Li2BaSb2 (I4/mmm) was studied in r2SCAN with spin-orbit coupling, where its bandgap computed using r2SCAN with SOC equals 0.00 eV. Within r2SCAN with spin-orbit coupling, IrPSe (No. 198) is found to have a bandgap computed using r2SCAN with SOC of 1.69 eV. Rb$_{3}$LaI$_{6}$ (No. 146) was studied in r2SCAN with spin-orbit coupling, where its bandgap computed using r2SCAN with SOC equals 3.42 eV. Within r2SCAN with spin-orbit coupling, Cs$_{2}$RbPtAu (No. 156) is found to have a bandgap computed using r2SCAN with SOC of 0.92 eV. Within r2SCAN with spin-orbit coupling, SrI$_{2}$ (No. 60) is found to have a bandgap computed using r2SCAN with SOC of 4.19 eV. Within r2SCAN with spin-orbit coupling, BaCaPb (No. 62) is found to have a bandgap computed using r2SCAN with SOC of 0.32 eV. Cs$_{2}$NiAs$_{2}$ (No. 63) was studied in r2SCAN with spin-orbit coupling, where its bandgap computed using r2SCAN with SOC equals 0.62 eV. ScNbN$_{2}$ (No. 194) was studied in r2SCAN with spin-orbit coupling, where its bandgap computed using r2SCAN with SOC equals 0.00 eV. Mg$_{2}$AsN$_{3}$ (No. 9) was studied in r2SCAN with spin-orbit coupling, where its bandgap computed using r2SCAN with SOC equals 2.73 eV.